Calculated properties

[r²SCAN] Ca6Pt5 [Immm]: unscreened free-electron (Drude) plasma energy = 3.33 eV, minimum unscreened plasma energy over polarizations = 3.24 eV, position of the lowest plasmon resonance = 10.46 eV, −Re(ε)/Im(ε) at a wavelength of 633 nm = 0.72, fraction of incident sunlight absorbed by an opaque specimen = 37 %, luminous transmittance of a 10 nm thick film = 34 %